Computed values

Task: estimate the r2SCAN result for the (100) surface of orthorhombic Co₂Cu₅ (#71) (4.9 Å film).
Answer: net moment 0.56 μB/atom

Q: What does BEEF-vdW give for monoclinic CoNiCu₂ (#12)?
A: The net moment is 0.54 μB/atom.

Q: What does PBEsol+SOC give for hexagonal YMn₆Ge₆ (#191)?
A: The net moment is 0.89 μB/atom.

Task: estimate the r2SCAN result for the (100) surface of monoclinic Co₂Pd₂Ni₅ (#12) (15.4 Å film).
Answer: net moment 0.93 μB/atom

Q: What does PBEsol give for a (111) film of Ti₆Al₂C (about 14 Å thick (on the ordered crystal's own axes), with Ga for the outermost Al)?
A: The net moment is 0.05 μB/atom.

Q: What does PBEsol give for a (100) film of Fe₂RhAu (about 8 Å thick ({110} on the underlying tetragonal axes), with Ni for the outermost Au)?
A: The net moment is 1.76 μB/atom.

Task: estimate the LDA result for the (100) surface of LaCoPO (P4/nmm) (3.9 Å film).
Answer: net moment 0.00 μB/atom

Task: estimate the PBEsol result for the (10-10) surface of hexagonal MoCo₅ (#189) (7.5 Å film).
Answer: net moment 0.83 μB/atom